Calculated properties

| crystal | system | method | remark | result |
|---|---|---|---|---|
| Au cluster of 6 atoms on β-Si3N4(10-10) carrying 4.5 NH2/nm² and 4.5 NH/nm² | lowest form found, unreacted with the surface | DFT (PBEsol) | the same calculation in r2SCAN+rVV10 missed its lab check | energy per atom relative to the bulk metal 1.01 eV; binding energy per atom against free atoms (positive if bound) 2.72 eV; energy to split into adsorbed clusters of 4 and 2 atoms 0.38 eV; energy to split into adsorbed clusters of 3 and 3 atoms 1.68 eV |
| reaction Mo(cyclo[C(CH2)CHCHCHCHCH])(PhMe)* → Mo(PhMe)* + cyclo[C(CH2)CHCHCHCHCH]* on Mo(110) precovered with 9.1 O per nm² | 1.75 nm² cell | RPBE//rev-vdW-DF2 | the saddle has no imaginary mode on a rigid slab; the clean surface was searched harder than the layer; the saddle is mainly another motion than the bond's breaking; it binds differently on the clean surface; the clean surface's cell may differ in width | energy of the transition state less that on the clean surface, both relative to the gas 1.81 eV |
| Zn2SnO4 (P4122) with W on 12.5% of the Zn sites (3.1×10²¹ cm⁻³) | periodic array of neutral dopants, site beside 6 O, at the undoped r2SCAN lattice, site symmetry 2, no spin-orbit coupling | LAK on r2SCAN geometries | not checked against measurements | band velocity relative to the undoped band's (corrected for the array's band folding, at the Fermi surface) 0.92; spectral weight kept by the unfolded band (at the Fermi surface) 96 %; share of the band on W (at the Fermi surface) 2.3 %; share of the band on the replaced atom before doping (at the Fermi surface) 2.0 % |
| octafluorocyclobutane adsorbed on Ge(100)-(2×1), with one H on each dimer atom | coverage 0.78 per nm², intact | r2SCAN+rVV10 | not checked against measurements | adsorption energy (negative if bound) -0.31 eV |
| elementary step *SiI3OCH(CH3)2 → *SiI2OCH(CH3)2 + *I on the Si/Ti-terminated (131) facet of TiSi2 (C54 structure, a < b < c) | - | harmonic transition-state theory on rev-vdW-DF2 | this method missed its lab check on barriers; it probably has a faster way to split | log10 of the backward rate constant in s⁻¹ (300 °C, per site at unit coverages) 1.5; log10 of the reaction probability per collision from the gas (300 °C) 0.0 |
| cubic diamond (carbon) | Li interstitial defect, neutral, 1 unpaired electron, 1e20 defects/cm³ | r2SCAN + T-matrix and Boltzmann transport | this method missed its lab check; leaves out scattering by the defect's spin or reorientation | reduction of the lattice thermal conductivity at 300 K 58 %; added thermal resistivity at 300 K 0.58 m K/kW |
| bare CoSi2(111), ending in a Si-Co-Si trilayer | W atom (in Cl5W; bonded to 5 Cl, and to Co and Si of the surface) of reacted WCl6 (split into Cl5W (on Co and Si) and Cl (on Si)), coverage 0.91 per nm² | PBEsol ΔSCF on r2SCAN+rVV10 geometries | its lab check passed, but had no case like this; its calibration, in a metal, may not carry over; other products may be lower; less sure for a transition metal in a compound | core-level W 4f7/2 binding energy (from the Fermi level, calibrated to one measured line) 32.37 eV |
| N2H4/aminated m-HfO2(001) (3.8 μ-NH2 and 3.8 μ-OH per nm²) | coverage 0.95 per nm², intact | r2SCAN+rVV10 | the surface is metastable, as it has a lower form | deformation energy of the surface 0.20 eV; deformation energy of the adsorbate 0.01 eV; interaction energy of the deformed adsorbate and surface -1.41 eV; nonlocal dispersion term of the adsorption energy -0.25 eV; zero-point energy change on adsorption 0.10 eV; highest harmonic wavenumber of the adsorbate 3526 cm-1 |
| wurtzite aluminum nitride | B-C pair (B_Al–C_N), charge 0, spin 1/2, about C1 symmetry | hybrid DFT (HSE06) | - | net spin on all the Al atoms 0.15 electrons; net spin on all the B atoms -0.01 electrons; net spin on all the C atoms 0.62 electrons; net spin on all the N atoms 0.24 electrons |
| TaI5(ads) on TaSi2(10-12) (Si-term., 6.5 CH3/nm² preadsorbed) | 1.53 nm² cell | rev-vdW-DF2 | this method missed its lab check on clean surfaces; the surface itself rearranges; an adsorbed state may be short-lived | adsorption energy (negative if bound) -0.92 eV |
| α-quartz germanium dioxide | Y-Y pair (Y_Ge–Y_Ge), charge 0, atom: Y with 7 O at 2.10 to 3.02 Å, part of the defect | r2SCAN ΔSCF | such values missed their lab check, which had only other elements | core-level Y 3d binding-energy shift (relative to Y on Ge's site at charge -1) 2.03 eV; initial-state part of the Y 3d shift (relative to Y on Ge's site at charge -1) 2.14 eV; final-state (screening) part of the Y 3d shift (relative to Y on Ge's site at charge -1) -0.11 eV |
| Hf(NEtMe)4 adsorbed on fluorinated bixbyite In2O3(111), with 3.4 bridging F per nm² | coverage 0.56 per nm², intact | r2SCAN+rVV10 | a bond of the surface opens | shortest bond from adsorbate N to surface In 2.35 Å; shortest bond from adsorbate Hf to surface F 2.05 Å; largest change in Hf-N bond length on adsorption 0.216 Å; largest change in C-N bond length on adsorption 0.046 Å; largest change in C-H bond length on adsorption 0.012 Å |
| α-quartz SiO2(0001) with 9.7 geminal silanols per nm² | etch step (*O)2SiF2 + HF(g) → (*O)SiF3 + *OH (HF breaking the Si-O back bond, with a neighbouring group of the surface as the proton's relay), 1.44 nm² cell | ωB97M-V//r2SCAN+rVV10 with a CCSD(T) cluster correction | not checked against measurements | adsorption energy before reaction (negative if bound) -0.63 eV |
| amorphous indium gallium zinc oxide with an atomic ratio of In:Ga:Zn = 2:1:2 | H atom (neighbours Ga at 1.55 Å (which has 3 O), Ga at 1.92 Å (4 O); nearest O at 2.23 and 2.52 Å) at interstitial H (charge -1; as H on metal; nearest metals Ga at 1.6 Å, Ga at 1.9 Å, Zn at 3.1 Å, In at 3.1 Å and Ga at 3.4 Å) | HSE06 on r2SCAN geometries | such values missed their lab check, which had only other elements; a learned potential made the glass; usually not the lowest form at this charge; includes a lasting rearrangement of the glass | quadrupole coupling C_Q of ²H 0.084 MHz; field-gradient asymmetry η 0.26 |
| 4H-SiC(0001):H, one H per outermost Si atom | recoil ejection of C from the surface, kick along the outward normal to the C atom, which has 4 C-Si bonds to the surface and lies 2.10 Å below the highest atom, 0.98 nm² cell at 0 K | DFT (r2SCAN) | not checked against measurements | frozen-atom removal energy (to take neutral C far away with every atom frozen) 13.23 eV |
| a-Ga-Sn-Zn-O with an Ga:Sn:Zn atomic ratio of 1:2:4 | - | hybrid DFT (HSE06) | a learned potential made the glass; this method's gaps are too narrow, to judge by measurements; larger cells give narrower gaps | computed gap with tail states 2.44 eV |